Computed values

Formula & Space group & Method & Remark & Result \\
\hline
Sr$_3$Mo$_2$Al$_3$ & Pm, No. 6 & r²SCAN & - & average volume per atom 30.2 Å^3/atom \\
MnFe$_2$In$_3$O$_9$ & Cmcm, No. 63 & r2SCAN+U & - & calculated density 6.16 g/cm³; E$_{compound}$ − E$_{competing}$ phases 3 meV per atom \\
CrCoIrPdPtZn3 & P4/nmm & r²SCAN & the magnetic order is undecided & maximum magnetic moment on an individual atom 1.94 μB; saturation magnetization 0.30 T; magnitude of the spin polarisation of the Fermi-level density of states 34 %; magnetic energy difference ΔE = E$_{other}$ − E$_{FM}$ (lowest-energy other order) -0.4 meV per magnetic atom \\
PO & P$\bar{1}$, No. 2 & HSE & - & calculated minimum direct energy gap 1.81 eV \\
V$_3$PdSb$_3$ & Ama2, No. 40 & r2SCAN+rVV10 & - & magnetic moment per atom 0.00 μ_B/atom \\
FeP$_3$N$_6$ & Ibam, No. 72 & PET-OMat, harmonic, on a structure that the potential relaxed and DFT didn't & - & wavenumber of the lowest-lying q = 0 optical phonon computed with an ML potential (negative for an unstable mode) 108 cm-1; highest Γ-point phonon frequency without LO-TO splitting (machine-learning potential) 1091 cm-1; phonon ω$_{min}$ over cell-doubling q (ML potential, < 0 if imaginary) 114 cm-1; imaginary soft-mode frequency from an ML potential (most negative value, 0 if none) 0 cm-1; phonon ω$_{max}$ (MLIP) 1091 cm-1; first moment of the normalised phonon DOS from a machine-learned potential 572 cm-1 \\
Ca$_2$TiF$_6$ & P$\bar{3}$m1, No. 164 & r2SCAN+U & - & calculated density 3.50 g/cm³; E$_{compound}$ − E$_{competing}$ phases 8 meV per atom \\
Cs2Mn3S4 & Ibam & r²SCAN & - & maximum magnetic moment on an individual atom 4.13 μB; saturation magnetization 0.00 T; magnetic energy difference ΔE = E$_{other}$ − E$_{FM}$ (lowest-energy other order) -273 meV per magnetic atom \\